First-principles data

When a (201)-oriented Ti$_4$CO$_2$ surface (Cmmm, No. 65) is calculated with DFT (r2SCAN), the surface energy σ is 1.5 J m⁻².
We ran DFT (r2SCAN) on a (001) slab of dimolybdenum boride (Mo$_2$B) (Fddd, No. 70) and found that its surface energy σ is 3.5 J m⁻².
We ran DFT (r2SCAN) on a (110)-oriented TiPtPb surface (F$\bar{4}$3m, No. 216) and found that its surface energy σ is 1.5 J m⁻².
When a (11$\bar{2}$0) slab of trifluorosulfonium tetrafluoroborate ((SF$_3$)(BF$_4$)) (P6$_3$mc, No. 186) is calculated with r²SCAN+rVV10, the surface energy σ is 0.2 J m⁻².
When a (0001)-oriented HfSBr surface (R3m, No. 160) is calculated with r²SCAN+rVV10, the surface energy σ is 0.2 J m⁻².
When a (10$\bar{1}$2)-oriented ZrPd$_2$Be$_3$ surface (P6/mmm, No. 191) is calculated with r²SCAN+rVV10, the surface energy σ is 2.4 J m⁻².
When a (001)-oriented Hf$_4$Ta$_8$BiSb$_2$As surface (Pmm2, No. 25) is calculated with DFT-PBEsol, the surface energy σ is 1.1 J m⁻².
When a (111)-oriented half-Heusler TiFeSb surface is calculated with DFT (r2SCAN), the surface energy σ is 1.6 J m⁻².
We ran DFT (r2SCAN) on a (0001)-oriented ZnSi$_{36}$C$_{36}$ surface (P$\bar{3}$m1, No. 164) and found that its surface energy σ is 3.3 J m⁻².
We ran DFT (r2SCAN) on a (02$\bar{2}$1) slab of potassium bismuthate (KBiO$_3$) (R$\bar{3}$c, No. 167) (remark: perhaps lowered by a distortion) and found that its surface energy σ is 0.9 J m⁻².
We ran DFT (r2SCAN) on a (10$\bar{1}$1)-oriented Rh$_3$Sn$_2$Si surface (P$\bar{6}$2m, No. 189) and found that its surface energy σ is 1.2 J m⁻².
We ran DFT (r2SCAN) on a (11$\bar{2}$0)-oriented Ta$_8$MoGa$_2$Sn surface (P$\bar{3}$m1, No. 164) and found that its surface energy σ is 1.9 J m⁻².
When a (110)-oriented Cd$_3$SiAs$_6$ surface (Pnn2, No. 34) is calculated with r²SCAN+rVV10, the surface energy σ is 0.6 J m⁻².
When a (100)-oriented Mn$_2$GeTe$_4$ surface (Pnma, No. 62) is calculated with DFT (r2SCAN), the surface energy σ is 0.2 J m⁻².
When a (30$\bar{3}$1)-oriented Cr$_4$CN$_3$ surface (P$\bar{6}$m2, No. 187) is calculated with DFT (r2SCAN), the surface energy σ is 2.1 J m⁻².
When a (201) slab of zinc(II) sulfide (ZnS) (P4$_2$/mnm, No. 136) is calculated with DFT (r2SCAN), the surface energy σ is 0.5 J m⁻².
We ran r²SCAN+rVV10 on the (10-11) surface of HgCd2 (P63/mmc) and found that its surface energy σ is 0.6 J m⁻².
We ran DFT (r2SCAN) on a (211)-oriented ZrCr$_2$ surface (I4$_1$/amd, No. 141) and found that its surface energy σ is 2.0 J m⁻².
When a (100)-oriented ZnBeS$_2$ surface (P$\bar{4}$m2, No. 115) is calculated with DFT (r2SCAN), the surface energy σ is 0.6 J m⁻².
We ran DFT (r2SCAN) on a (01$\bar{1}$2) slab of tristrontium aluminate (Sr$_3$Al$_2$O$_6$) (R3c, No. 161) and found that its surface energy σ is 1.2 J m⁻².
When a (100)-oriented Ga$_4$Se$_3$ surface (Pnnm, No. 58) is calculated with r²SCAN+rVV10, the surface energy σ is 0.4 J m⁻².
We ran DFT (r2SCAN) on the (10-11) surface of CoNiPt (P3112) and found that its surface energy σ is 2.2 J m⁻².
When a (210)-oriented MgZrOsSn surface (F$\bar{4}$3m, No. 216) is calculated with DFT (r2SCAN), the surface energy σ is 1.5 J m⁻².
We ran DFT (r2SCAN) on a (211)-oriented GdYAl$_2$O$_6$ surface (Pmn2$_1$, No. 31) and found that its surface energy σ is 1.6 J m⁻².